Crystal; Space group; System; Theory; Remark; Result; observed
Nb3TiCN2; Imm2; -; r2SCAN+SOC; -; DOS near E_F (about ±0.2 eV) 0.457 states/eV per atom; -
Ge3C; R3m; -; GGA-PBEsol; doubtful: the average over energy may be far from the value at the Fermi level itself, and can even change the other way; DOS near E_F (about ±0.2 eV) 0.165 states/eV per atom; -
Mn2AlGe; I4mm; +2% strain along [110], no Poisson relaxation; GGA-PBEsol; doubtful: the average over energy may be far from the value at the Fermi level itself, and can even change the other way; DOS near E_F (about ±0.2 eV) 0.652 states/eV per atom; -
NbV2C2; R-3m; -; vdW-DF3-opt1; -; DOS near E_F (about ±0.2 eV) 0.523 states/eV per atom; -
ZrIrRhNi; Pmmm; -; r2SCAN+rVV10; -; "DOS near E_F (about ±0.2 eV) 0.887 states/eV per atom; Fermi-surface average of v_F 3.569 10⁵ m/s"; -
NiSn; P63/mmc; +1.5% strain applied along the [0001] axis; OFR2; -; "DOS near E_F (about ±0.2 eV) 0.525 states/eV per atom; Fermi-surface average of v_F 6.920 10⁵ m/s; E_strained − E_unstrained 1.397 meV/atom; σ_uniaxial (tensile > 0) 2.026 GPa"; -
Lu2PdAl6; P-3m1; -; rSCAN; -; DOS near E_F (about ±0.2 eV) 0.424 states/eV per atom; -
AgSbSe; C2/m; -; r2SCAN+D4+SOC; -; DOS near E_F (about ±0.2 eV) 0.149 states/eV per atom; -
Co2NiIn2; R3m; on the lattice of Co2NiAl2; GGA-PBEsol; -; "DOS near E_F (about ±0.2 eV) 1.135 states/eV per atom; spin polarization near the Fermi level -58.39 %; largest atomic spin magnetic moment 0.852 μ_B"; -
TiNiSi4; R-3m; +1.5% uniaxial strain along [11-20]; GGA-PBEsol; -; "DOS near E_F (about ±0.2 eV) 0.355 states/eV per atom; E_strained − E_unstrained 1.600 meV/atom; σ_uniaxial (tensile > 0) 2.313 GPa"; -
CeIrSi3; I4mm; on the lattice of LuIrSi3; LDA (VWN); -; DOS near E_F (about ±0.2 eV) 1.063 states/eV per atom; -
DyIrSi3; I4mm; +1% uniaxial strain along [100]; PBEsol+U; -; "DOS near E_F (about ±0.2 eV) 0.288 states/eV per atom; spin polarization near the Fermi level -3.00 %; largest atomic spin magnetic moment 4.938 μ_B"; unstrained DyIrSi3 (I4mm): ordered moment = 8.7 μB (for Dy, average moment, incommensurate modulated structure, 161Dy Mossbauer)
Ru2Ga3; I4/mmm; -; PBEsol+SOC; -; DOS near E_F (about ±0.2 eV) 0.463 states/eV per atom; -
AuGe2; C2/c; -; GGA-PBEsol; -; "DOS near E_F (about ±0.2 eV) 0.380 states/eV per atom; Drude plasma energy ħω_p averaged over directions 7.657 eV; ⟨ρλ⟩ (orientational average) 9.295 10⁻¹⁶ Ω m²"; -
SiP (silicon phosphide); I4mm; with the lattice vectors of GeP; mBEEF; -; "DOS near E_F (about ±0.2 eV) 0.198 states/eV per atom; Fermi-surface average of v_F 14.64 10⁵ m/s"; -
HfV2S6; P-31m; -; r2SCAN+D3(BJ)+SOC; -; "DOS near E_F (about ±0.2 eV) 0.524 states/eV per atom; largest atomic spin magnetic moment 1.181 μ_B; maximum absolute m_orb over all atomic sites 0.022 μ_B"; -